With PET-MAD-S 1.6 (machine-learned potential), we obtain for HfTaO4 [#166] (-1% [0001] uniaxial strain) a volume of 10.4 Å³/atom.
With optB88-vdW, we obtain for TiSnAs2Se2 [Imm2] a volume of 23.3 Å³/atom.
With r²SCAN, we obtain for a nanosheet of TaSnS4 (biaxial in-plane strain ε = +3%) a work function of 5.71 eV.
Calculations on In2GaAlN4 [#82] ((001) in-plane biaxial strain of +3%, no out-of-plane cell relaxation) with PBE0@PBE yield a computed band gap of 2.23 eV.
With GGA-PBEsol, we obtain for Ge2Sb2SeTe4 [#8] ((001) in-plane biaxial strain of +0.8%) a lattice constant a of 13.25 Å, a lattice constant b of 5.985 Å, a lattice constant c of 9.347 Å, a density of 6.167 g/cm³, a mean distance to the nearest neighbour of 2.796 Å and a shortest distance from Sb to its first shell of neighbours of 2.913 Å.
With GGA-PBE, we obtain for a sheet of CdCl2 (remark: doubtful) a hole mass (harmonic mean over directions) of 1.232 m_e.
Calculations on Hf2ZrGeO8 [#25] with GGA-PBEsol yield a density of 8.377 g/cm³, a mean distance to the nearest neighbour of 2.003 Å, a lattice constant a of 3.499 Å, a lattice constant b of 3.510 Å, a lattice constant c of 10.47 Å and a mean distance from the Ge site to its 4 nearest neighbours of 1.963 Å.
With PET-OMat-S+D3(BJ) (machine-learned potential), we obtain for KZnP [#194] ((0001) in-plane biaxial strain of +2%) (remark: without LO-TO splitting) a highest zone-center phonon frequency of 294 cm-1.
Calculations on MgZnO2 [#156] ((0001) in-plane biaxial strain of +1%) with GGA-PBEsol (remark: doubtful) yield a hole mass (harmonic mean over directions) of 0.726 m_e.
With HSE06@PBE, we obtain for Li16Ta2As8O [R-3] a computed band gap of 2.29 eV.
Calculations on Nb4ZrN5 [#166] (under an applied pressure of 6 GPa) with PET-OMat-S (machine-learned potential) yield a volume of 11.0 Å³/atom.
With r²SCAN, we obtain for wurtzite GaBi [P63mc] a volume of 32.1 Å³/atom.